Calculated properties

tetragonal Ba2NiO3F [No. 129] was studied in r²SCAN, where its polycrystalline transverse sound velocity equals 2.632 km s⁻¹ and its Debye temperature from elastic constants equals 352.8 K. orthorhombic calcium lead telluride CaPb2Te3 [No. 71] (same cell size and shape as CaSn2Te3) was studied in r²SCAN, where its polycrystalline transverse sound velocity equals 1.957 km s⁻¹ and its Debye temperature from elastic constants equals 202.8 K. Within GGA-PBEsol, Ga2SiSe [I-42d] is found to have a polycrystalline transverse sound velocity of 2.774 km s⁻¹ and a Debye temperature from elastic constants of 323.3 K. CrRuCo4Al2 [R-3m] was studied in GGA-PBEsol, where its polycrystalline transverse sound velocity equals 3.407 km s⁻¹ and its Debye temperature from elastic constants equals 500.6 K. tetragonal K2MgCl2I2 [No. 139] was studied in LDA, where its polycrystalline transverse sound velocity equals 1.855 km s⁻¹ and its Debye temperature from elastic constants equals 200.0 K. Within r²SCAN, rhombohedral YFe2NiGa4 intermetallic [No. 166] is found to have a polycrystalline transverse sound velocity of 2.416 km s⁻¹ and a Debye temperature from elastic constants of 321.4 K. Within r²SCAN, monoclinic Ga2Si2O7 [No. 12] is found to have a polycrystalline transverse sound velocity of 3.044 km s⁻¹ and a Debye temperature from elastic constants of 469.7 K. Within PET-MAD-S 1.6 (machine-learned potential), cubic Sc4Te3Se [No. 225] (remark: doubtful) is found to have a polycrystalline transverse sound velocity of 2.414 km s⁻¹ and a Debye temperature from elastic constants of 277.5 K. VCo2Ga [Pm-3m] was studied in PET-OMat-S (machine-learned potential), where its polycrystalline transverse sound velocity equals 3.301 km s⁻¹ and its Debye temperature from elastic constants equals 476.8 K. tetragonal Y6Fe4AgAu intermetallic [No. 139] was studied in GGA-PBEsol, where its polycrystalline transverse sound velocity equals 1.988 km s⁻¹ and its Debye temperature from elastic constants equals 245.0 K. Within r²SCAN, B19 WIr [No. 51] is found to have a polycrystalline transverse sound velocity of 3.074 km s⁻¹ and a Debye temperature from elastic constants of 413.9 K. tetragonal Cr7Ga intermetallic [No. 139] was studied in r²SCAN (remark: doubtful), where its polycrystalline transverse sound velocity equals 4.170 km s⁻¹ and its Debye temperature from elastic constants equals 575.1 K. trigonal InAlPAs [No. 156] was studied in r²SCAN, where its polycrystalline transverse sound velocity equals 2.985 km s⁻¹ and its Debye temperature from elastic constants equals 342.1 K. trigonal vanadium palladium gold sulfide V2PdAuS4 [No. 149] was studied in PET-MAD-S 1.6 (machine-learned potential), where its polycrystalline transverse sound velocity equals 2.771 km s⁻¹ and its Debye temperature from elastic constants equals 362.8 K. Within GGA-PBEsol, tetragonal WOs2Ni intermetallic [No. 123] (same cell size and shape as WFe2Ni) is found to have a polycrystalline transverse sound velocity of 3.674 km s⁻¹ and a Debye temperature from elastic constants of 542.9 K. Within r²SCAN, MnCoP [P-62m] is found to have a polycrystalline transverse sound velocity of 3.948 km s⁻¹ and a Debye temperature from elastic constants of 580.3 K.